* gas-phase reaction Zr(NEt2)4 → ZrH(NEt2)3 + EtN=CHMe: transition-state theory on ωB97M(2)//PBE0-D3(BJ) (remark: not checked against measurements; the saddle lies below the separated products) log10 of the high-pressure-limit unimolecular rate constant k∞ in s⁻¹ at 200 °C -5.5, log10 of the high-pressure-limit unimolecular rate constant k∞ in s⁻¹ at 300 °C -2.3, log10 of the high-pressure-limit unimolecular rate constant k∞ in s⁻¹ at 400 °C 0.0
* the gas-phase protolysis MoH2Cp2 + N2H4 → MoH(NH2NH)Cp2 + H2: ωB97X-D3(BJ) r(Mo–N) for the bond formed in the first product 2.04 Å, Mo–N Mayer bond order in the first product (new bond) 1.01, q_Mo (Hirshfeld, product 1) 0.47 e, newly formed H–H bond length in the second product 0.76 Å, Mayer bond order between the two newly bonded H atoms of the second product 1.00
* dissociation of InClI2⁻ into InI2⁻ and Cl in the gas phase: ωB97M-V//ωB97X-D3(BJ) (remark: not checked against measurements) 0 K dissociation energy 2.79 eV
* amorphous oxide of Ga and Zn in the atomic ratio 2:1, O atom (bonded to 2 Ga and 1 Zn; 2.53 Å from the defect) at an O vacancy holding two H (charge +2; as one H on metal and a hydroxyl; the missing O was bonded to 3 Ga; nearest metals Ga at 1.6 Å, Ga at 2.0 Å, Ga at 2.3 Å, Zn at 3.1 Å and Ga at 3.2 Å): DFT (r2SCAN) (remark: not checked against measurements; a learned potential made the glass; without the cell's charged background, about 0.2 eV higher per unit of positive charge; with the core hole its sign may differ) initial-state O 1s core-level binding energy shift relative to the O average in the defect-free film 0.22 eV, initial-state oxygen 1s core-electron binding energy minus that of the same atom without the defect 0.14 eV
* bare Al(111), etch step ClF3(g) → Cl (on 1 Al) + 2 F (each on 1 Al) + F (on 2 Al) (ClF3 breaking its Cl-F bond), 1.10 nm² cell: r2SCAN+rVV10 change in zero-point energy from the separated reactants to the product -0.02 eV
* gallium(III) arsenide (F-43m), slip by 1/2[1-10] on the (111) plane, in the shuffle set, under 2% tensile biaxial strain in the plane: DFT (r2SCAN) (remark: not checked against measurements) unstable stacking energy, atoms relaxed only perpendicular to the fault plane 1374 mJ/m², position of the unstable stacking fault as a fraction of the slip vector (normal relaxation only) 0.5, ideal shear strength (atoms relaxed only normal to the slip plane) 11.27 GPa
* non-crystalline InGaZnO4, Zn atom (bonded to 4 O; to 5 O without the defect; 2.49 Å from the defect) at an O vacancy holding one H (charge +1; as H on metal; the missing O was bonded to 2 In and 2 Zn; nearest metals Zn at 1.9 Å, In at 2.0 Å, In at 2.4 Å, Zn at 2.5 Å and Zn at 3.8 Å): DFT (r2SCAN) (remark: not checked against measurements; a learned potential made the glass; without the cell's charged background, about 0.2 eV higher per unit of positive charge; with the core hole its sign may differ) initial-state Zn 1s core-level binding energy shift relative to the Zn average in the defect-free film 0.49 eV, initial-state zinc 1s core-electron binding energy minus that of the same atom without the defect 0.55 eV
* wurtzite GaN with Yb on 4.17% of the cation sites, stress-free, one quasi-random Ga46Yb2N48 cell, single domain: DFT (PBEsol) (remark: not checked against measurements) C11 326 GPa, C12 127 GPa, C13 99 GPa, C33 351 GPa, C44 86 GPa